Calculated properties

With HSE06@PBE, we obtain for a 2D form of SnHfO₃ [No. 148] (layer count 1) a valence band maximum below the vacuum level of 6.21 eV.
With LDA, we obtain for zinc-blende SiGe a theoretical largest eigenvalue gap in the neighborhood of the Fermi level of 0.546 eV and a theoretical electronic gap between occupied and empty levels of 0.546 eV. In experiments on Si0.5Ge0.5 (alloy, amorphous), the optical gap is 1.45 eV (film, hydrogenated a-Si,Ge:H, about 50 at.% Ge, glow discharge, Tauc plot).
With RPBE, we obtain for the (001) surface of BaS2 [Cmcm] (9.0 Å film) (remark: doubtful: it includes the strain energy of another functional's geometry) an E_surf of 0.25 J m⁻².
With GGA-PBE, we obtain for a 2D form of Mo₃ReS₈ [No. 6] (layer count 1) a near-Fermi-level density of states (DOS, window half-width ≈ 0.2 eV) of 0.421 states/eV per atom.
With PBE+D3(BJ), we obtain for ZrTiCl₈ [No. 3] a volumetric mass density of 2.707 g/cm3, a mean NN distance of 2.325 Å, a cell parameter a of 6.052 Å, a unit cell dimension b of 7.284 Å, a lattice constant c of 6.186 Å and a ∠(a, c) of the conventional cell of 108.0 degrees.
Calculations on Sn substituting for Ga (site 1 of 3) in Ga3AlO6 [R3] (1 in 12) with GGA-PBE yield a substitutional energy of 2.72 eV.
With HSE06@PBE, we obtain for the (11-20) surface of GaAl2P3 [P3m1] (5.8 Å film) a valence band maximum below the vacuum level of 6.08 eV.
Calculations on a sheet of SnSb2Te4 with optB88-vdW yield an EA of 4.43 eV.
With revPBE, we obtain for the (010) surface plane of palladium diselenide [No. 205] (slab thickness = 9.4 Å) (remark: doubtful) a near-Fermi-level density of states (DOS, window half-width ≈ 0.2 eV) of 0.473 states/eV per atom.
With GGA-PBE, we obtain for a slab model of the (110) surface of NiFe (~10 Å thick, outermost Fe replaced by Al) (remark: doubtful) a near-EF spin polarization of -27.87 %.
Calculations on the (100) surface plane of N-melilite (Y₂Si₃N₄O₃) (slab thickness = 3.8 Å) with PBE0@PBE yield a theoretical smallest direct gap of 4.679 eV.
Calculations on bromine incorporated on the chlorine sublattice (Br_Cl) in orthorhombic calcium chloride [No. 58] (1 out of 16) with PBE+D3(BJ) (remark: doubtful: it includes the strain energy of another functional's geometry) yield a substitutional energy of 0.45 eV.
Calculations on the (001) surface plane of TaW₂ [No. 69] (slab thickness = 6.8 Å) with GGA-PBE yield a near-Fermi-level density of states (DOS, window half-width ≈ 0.2 eV) of 0.886 states/eV per atom.
Calculations on the (001) surface plane of Al₄GeO₈ [No. 12] (slab thickness = 15.1 Å) with MACE-MPA-0 (machine-learned potential) yield an E_surf of 1.27 J m⁻².
Calculations on O substituting for N (next to 5 Sc and 1 Y) in YSc2N3 [Cmcm] (1 in 12) with GGA-PBE yield a cell parameter a of 4.673 Å, a unit cell dimension b of 13.86 Å, a lattice constant c of 4.666 Å, a mean dopant-site bond length (CN = 6) of 2.359 Å and a ΔV_atom/V_atom of -0.462 %.
With AM05, we obtain for the (010) surface plane of Sc₂In₂AlN₅ [No. 44] (slab thickness = 6.9 Å) a valence band maximum below the vacuum level of 4.03 eV.
With r²SCAN, we obtain for Si5CGe4 [R3m] (remark: doubtful: it includes the strain energy of another functional's geometry) an E_f of 0.23 eV/atom.
Calculations on the (110) surface plane of NiAg [No. 221] (slab thickness = 17.0 Å) with GGA-PBE yield an electron work function of 4.53 eV.
Calculations on a 2D form of boron nitride [No. 42] (layer count 1) with rev-vdW-DF2 yield a harmonic average of the effective mass of holes over crystal directions of 0.648 m0.
Calculations on a neutral vacant tin site (Va_Sn) (next to 6 Te) in Sn₂GeSeTe₂ [No. 156] (pure-element reservoirs, 24-atom supercell) with PET-OMAD-S (machine-learned potential) yield an E_f of 0.74 eV.
Calculations on hafnium incorporated on the tantalum sublattice (Hf_Ta) in Li₂TaNbO₆ [No. 146] (1 out of 4) with GGA-PBEsol yield a cell parameter a of 5.146 Å, a lattice constant c of 13.87 Å, a mean dopant-site bond length (CN = 6) of 2.067 Å and a ΔV_atom/V_atom of 1.033 %.
With r²SCAN, we obtain for the (010) surface plane of monoclinic technetium dioxide (slab thickness = 7.1 Å) an electron work function of 5.76 eV.
With GGA-PBE, we obtain for the (110) surface plane of cubic scandium mononitride (slab thickness = 8.0 Å) a mean NN distance of 2.161 Å, a distance between the top and bottom atomic planes of the slab of 6.200 Å and a smallest interatomic separation of 2.129 Å.
Calculations on a slab model of the (010) surface of CaZrSi₂ (thickness ≈ 8 Å, indices referred to the ordered cell, La substituted for the outermost Ca) with GGA-PBE yield a mean NN distance of 2.647 Å, a thickness d from the bottommost to the topmost atom of 6.822 Å and a minimum distance d_min from a substitution site to any atom in the rest of the slab of 2.979 Å.
Calculations on aluminum incorporated on the germanium sublattice (Al_Ge) (site 1 of 2) in HfZrGe₂O₈ [No. 119] (1 out of 6) with GGA-PBE (remark: doubtful: it includes the strain energy of another functional's geometry) yield a substitutional energy of -1.21 eV.
Calculations on a neutral vacant arsenic site (Va_As) (next to 1 As and 4 Br) in a sheet of As₄P₃Br₃ (simulation box of 30 atoms) with GGA-PBE (remark: doubtful) yield an electron work function of 5.74 eV.
Calculations on neutral oxygen at an interstitial site (Oᵢ) in TaNbMoP₃ [No. 156] ((0001) biaxial strain ε = +1%, 24-atom cell, relative to the pure elements) with GGA-PBEsol yield an E_f of 0.79 eV.
With r²SCAN, we obtain for a neutral N vacancy (site 3 of 3) in YSc5N6 [P-3m1] (36-atom cell) a mean outward NN displacement Δr around the defect of 0.106 Å and a largest atomic shift in the host crystal of 0.106 Å.
With PBE0@PBE, we obtain for GeSiO4 [Pc] a theoretical energy gap of 6.91 eV.
With GGA-PBEsol, we obtain for In₂AlGa₃N₆ [No. 1] a volumetric mass density of 6.133 g/cm3, a mean NN distance of 1.960 Å, a cell parameter a of 5.306 Å, a unit cell dimension b of 5.688 Å, a lattice constant c of 5.693 Å and a mean separation ⟨d⟩ between aluminum and its 4 closest neighbors of 1.897 Å.
With GGA-PBE, we obtain for a neutral vacant titanium site (Va_Ti) in titanium mononitride [No. 139] (+3.6% biaxial (001) strain, 32-atom supercell, Ti-rich conditions) an E_f of 3.51 eV.
With GGA-PBEsol, we obtain for the (001) surface plane of B1 magnesia (slab thickness = 12.6 Å) a mean NN distance of 2.099 Å, a distance between the top and bottom atomic planes of the slab of 10.59 Å and a smallest interatomic separation of 2.088 Å.